full-Heusler Co2FeAl, point defect Ir_Co, site fraction 1/16 by LDA -> density of states within about 0.4 eV of the Fermi level 0.710 states/eV per atom, spin polarisation near the Fermi level -38.07 %, net spin moment of the cell 38.91 μB, largest spin moment on one atom 2.653 μB
K2OsBr6 (potassium hexabromoosmate) (I4/m), point defect Ru_Os, site fraction 1/4 by r2SCAN+D3(BJ) -> density of states within about 0.4 eV of the Fermi level 0.347 states/eV per atom, spin polarisation near the Fermi level -98.80 %, net spin moment of the cell 8 μB, largest spin moment on one atom 1.468 μB
tetragonal germanium phosphide (I4mm), neutral point defect V_P, 32-atom supercell by HISS -> density of states within about 0.4 eV of the Fermi level 0.208 states/eV per atom
Co3Ni4Cu (P4mm), point defect Pt_Ni (next to 4 Cu and 8 Ni), 12.5% Pt-doped by r2SCAN -> density of states within about 0.4 eV of the Fermi level 0.911 states/eV per atom, spin polarisation near the Fermi level -67.37 %, net spin moment of the cell 16.56 μB, largest spin moment on one atom 1.986 μB
FeSi (Pm-3m), Ge substituting for Si, 1 in 16 by r2SCAN+rVV10 -> density of states within about 0.4 eV of the Fermi level 0.436 states/eV per atom
Sc3Pt2Au (P4/mmm), neutral point defect V_Pt, 24-atom supercell by r2SCAN+SOC (remark: doubtful: the average over energy may be far from the value at the Fermi level itself, and can even change the other way) -> density of states within about 0.4 eV of the Fermi level 0.618 states/eV per atom
ordered RhNiAs0.5P0.5 (P4mm) by HSE06 -> density of states within about 0.4 eV of the Fermi level 0.103 states/eV per atom
TaNb2Co9 (P4/mmm), neutral point defect Co_Ta, 48-atom supercell by r2SCAN -> density of states within about 0.4 eV of the Fermi level 0.626 states/eV per atom, spin polarisation near the Fermi level -71.11 %, net spin moment of the cell 27.86 μB, largest spin moment on one atom 2.086 μB
LaMn4Al8 (C2/m), Zn substituting for Al (10-fold site), 1 in 16 by HSE12s (remark: not the ground state) -> density of states within about 0.4 eV of the Fermi level 0.331 states/eV per atom, spin polarisation near the Fermi level -28.88 %, net spin moment of the cell 30.55 μB, largest spin moment on one atom 4.245 μB
Pt2CuAl3 (P-4m2), neutral Al vacancy (next to 4 Pt), 24-atom cell by HSE12 -> density of states within about 0.4 eV of the Fermi level 0.309 states/eV per atom
Ni8AgCu4Sn3 (Pmmm), Co substituting for Ni (next to 2 Ag, 4 Cu, 4 Ni and 2 Sn), 1 in 16 by LDA -> density of states within about 0.4 eV of the Fermi level 0.553 states/eV per atom
L10 VIr (P4/mmm), Cu substituting for Ir, 1 in 16 by r2SCAN -> density of states within about 0.4 eV of the Fermi level 0.934 states/eV per atom
Hf2RhNiCu2Al2 (P-4m2), point defect Pd_Rh, site fraction 1/4 by r2SCAN+rVV10+SOC -> density of states within about 0.4 eV of the Fermi level 0.458 states/eV per atom
ordered Co2Si0.5Ge0.5 (Pmc21) by r2SCAN -> density of states within about 0.4 eV of the Fermi level 0.706 states/eV per atom, spin polarisation near the Fermi level -40.04 %, largest spin moment on one atom 1.140 μB
RhPtPdSn (Pmmm), neutral point defect V_Pt, 32-atom supercell by PBEsol -> density of states within about 0.4 eV of the Fermi level 0.785 states/eV per atom
CrPt4 (C2/m) by r2SCAN -> density of states within about 0.4 eV of the Fermi level 1.117 states/eV per atom, largest spin moment on one atom 3.159 μB